Calculated properties

[PBE+D3(BJ)] trigonal ordered Hf0.5Zr0.5S1.5Se0.5 (space group P3m1), under biaxial strain of +2.4% in the (0001) plane: V/N = 23.2 Å³/atom
[DFT-PBE] trigonal Zr2TiO6 (space group P-3m1), at 3 GPa: V/N = 10.5 Å³/atom
[DFT-PBE] tetragonal Si3GeSn2 (space group I-4m2), at 3 GPa: V/N = 24.8 Å³/atom
[DFT (LDA)] rhombohedral CoAg2Cu (space group R3m), -3% uniaxial strain parallel to [0001]: V/N = 13.3 Å³/atom